Crystal; Symmetry; Case; Theory; Remark; Result; observed
Hf1 O2; #29; interstitial H next to a native O interstitial, ground-state configuration in each charge state; DD-r²SCAN; not checked against measurements; "(3-/-) level relative to the valence band maximum 4.70 eV; ∂(ε(-1/-3) − E_VBM)/∂P 6 meV/GPa; pressure derivative of the (-1/-3) level depth below the conduction-band minimum 5 meV/GPa"; -
N on O's site in amorphous In-Ga-Zn oxide (In:Ga:Zn = 5:1:6); -; at an O site originally bonded to Zn at 2.02 Å, In at 2.14 Å, Zn at 2.24 Å, In at 2.36 Å; DFT-HSE06; "a learned potential made the glass; not checked against measurements, and a related check on crystals missed; one site in one model"; (-/+) level relative to the valence band maximum 1.98 eV; -
Pt on Mo's site in free-standing monolayer 2H-MoTe2; -; -; r²SCAN+rVV10 with spin–orbit coupling; such values missed their lab check; "(-/0) level relative to the valence band maximum 0.73 eV; (-/0) level's depth below the conduction band minimum 0.31 eV; absolute (0/-1) transition level (vacuum level = 0) -4.22 eV; (2-/-) level relative to the valence band maximum 1.28 eV; (2-/-) level's depth below the conduction band minimum -0.24 eV; absolute (-1/-2) transition level (vacuum level = 0) -3.66 eV"; -
adsorbed Au atom (Au_ad) on free-standing monolayer 1T-PtSe2; -; -; r²SCAN+rVV10; "depends on the cell's size; such values missed their lab check"; "(-/0) level relative to the valence band maximum 1.29 eV; (-/0) level's depth below the conduction band minimum 0.28 eV; absolute (0/-1) transition level (vacuum level = 0) -4.66 eV"; -
one extra In atom in organosilicate glass (SiCOH) with a 1:1 methyl:Si ratio; -; averaged over the lowest-energy site in each cell; HSE06 on r²SCAN geometries; "not checked against measurements; the glass is a bond-switching model"; (0/+) level relative to the valence band maximum 4.66 eV; -
ferroelectric LiNbO3; #161; interstitial B; DFT-HSE06; "a lower state may be missing; a less sure level; the host's gap is unsure; this method missed its lab check"; "(2+/3+) level relative to the valence band maximum 4.23 eV; (2+/3+) level's depth below the conduction band minimum 1.00 eV"; -
wurtzite ZnO; -; Cl-on-O substitution; r²SCAN with HSE06 band edges + a hydrogenic model with r²SCAN's band mass; "the host's gap may be too narrow; this method missed its lab check"; "(0/+) level relative to the valence band maximum 2.51 eV; (0/+) level's depth below the conduction band minimum 0.03 eV"; -
wurtzite GaN; -; Sc-on-Ga substitution next to a vacancy on the Ga sublattice, M_tot = 1 μ_B at q = -2, M_tot = 0 μ_B at q = -3; DFT-r2SCAN; this method missed its lab check; "(3-/2-) level relative to the valence band maximum 1.68 eV; (3-/2-) level's depth below the conduction band minimum 0.69 eV"; -
zinc-blende GaP; -; interstitial As; r²SCAN with HSE06 band edges; "a lower state may be missing; a charge may not be stable"; "(3-/-) level relative to the valence band maximum 2.25 eV; (3-/-) level's depth below the conduction band minimum 0.01 eV"; -
Zn_Ge in free-standing puckered monolayer GeSe; -; -; r²SCAN+rVV10; "an unsure charge correction; such values missed their lab check"; "(2-/-) level relative to the valence band maximum 1.80 eV; (2-/-) level's depth below the conduction band minimum -0.20 eV; absolute (-1/-2) transition level (vacuum level = 0) -3.18 eV"; -
diamond cubic Si; -; interstitial C, ground-state configuration in each charge state; DFT-r2SCAN; -; "(0/+) level relative to the valence band maximum 0.11 eV; ∂(ε(+1/0) − E_VBM)/∂P -11 meV/GPa; pressure derivative of the (+1/0) level depth below the conduction-band minimum -7 meV/GPa"; Si (Fd-3m): defect level above the valence band 0.28 eV (for C, donor, interstitial carbon (split-interstitial))
monoclinic As2Se3; -; interstitial W; r²SCAN+rVV10 with HSE06 band edges; "a lower state may be missing; spin-orbit coupling matters here, and is left out; less sure for a partly filled d or f shell"; "(+/2+) level relative to the valence band maximum 0.49 eV; (+/2+) level's depth below the conduction band minimum 1.51 eV; (0/+) level relative to the valence band maximum 0.89 eV; (0/+) level's depth below the conduction band minimum 1.10 eV; (2-/0) level relative to the valence band maximum 1.51 eV; (2-/0) level's depth below the conduction band minimum 0.49 eV"; -
free-standing 2H-WS2 monolayer containing Co_W beside V_S; -; -; r²SCAN+rVV10 with spin–orbit coupling; such values missed their lab check; "(0/+) level relative to the valence band maximum 0.07 eV; (0/+) level's depth below the conduction band minimum 1.64 eV; absolute (+1/0) transition level (vacuum level = 0) -5.66 eV; (-/0) level relative to the valence band maximum 1.11 eV; (-/0) level's depth below the conduction band minimum 0.60 eV; absolute (0/-1) transition level (vacuum level = 0) -4.61 eV"; -
zinc-blende InP; -; Li-on-In substitution, ground-state configuration in each charge state; DFT-HSE06; -; "(2-/-) level relative to the valence band maximum 0.31 eV; ∂(ε(-1/-2) − E_VBM)/∂P -18 meV/GPa; pressure derivative of the (-1/-2) level depth below the conduction-band minimum 107 meV/GPa"; -
α-BeO; -; Ni-on-Be substitution; DD-RSH-CAM; "less sure for a partly filled d or f shell; the host's gap may be too wide; this method missed its lab check"; "(0/+) level relative to the valence band maximum 3.08 eV; (0/+) level's depth below the conduction band minimum 8.59 eV; (-/0) level relative to the valence band maximum 8.23 eV; (-/0) level's depth below the conduction band minimum 3.45 eV; (2-/-) level relative to the valence band maximum 10.85 eV; (2-/-) level's depth below the conduction band minimum 0.82 eV"; -
substitutional Se on the W site in freestanding 2H-WSe2 monolayer; -; -; rev-vdW-DF2; such values missed their lab check; "(0/+) level relative to the valence band maximum -0.05 eV; (0/+) level's depth below the conduction band minimum 1.65 eV; absolute (+1/0) transition level (vacuum level = 0) -5.37 eV; (-/0) level relative to the valence band maximum 1.13 eV; (-/0) level's depth below the conduction band minimum 0.47 eV; absolute (0/-1) transition level (vacuum level = 0) -4.19 eV"; -